First-principles data

[HSE06 + spin-orbit coupling] Ge0.875Sn0.125/Si0.0625Ge0.9375 on Si0.5Ge0.5(001): electron barrier from the first layer into the second = 0.125 eV, hole barrier from the first layer into the second = 0.321 eV, calculated second layer's gap = 0.741 eV
[r2SCAN+rVV10] Si(100) with a Na₃OCl(100) overlayer, coincidence cell 2: shortest distance across = 1.65 Å, interface dipole = -3.19 eV
[r2SCAN+rVV10 with HSE06 band edges] RuSb₂(101) on a RbCl(100) substrate: valence offset (film less substrate) = 3.46 eV, conduction offset (film less substrate) = -2.31 eV
[r2SCAN+rVV10] Tb₂O₂Te(102) with a MgTe(112̄0) overlayer, coincidence cell 2: work of separation = 0.626 J/m², shortest distance across = 1.95 Å, interface dipole = 1.83 eV
[r2SCAN+rVV10 with HSE06 band edges] MgCl₂/MoSeTe bilayer: electron barrier from the lower sheet into the upper = 1.57 eV
[r2SCAN+rVV10] Sn(100) on TiO2-ended BaTiO3(001) (cubic perovskite structure) (remark: this method failed a lab check: a work of adhesion's change between two substrates): work of separation = 0.700 J/m², work of adhesion (at most twice the metal's surface energy) = 0.703 J/m², contact angle = 79.4 degrees
[r2SCAN with HSE06 band edges] Mo₃La/a-HfO₂ interface (remark: a learned potential made the glass; doubtful): hole barrier = 4.51 eV
[r2SCAN+rVV10] BaZrN₂(001) with a Cu(111) overlayer, coincidence cell 2 (remark: this method failed a lab check: work of separation): work of separation = 0.868 J/m²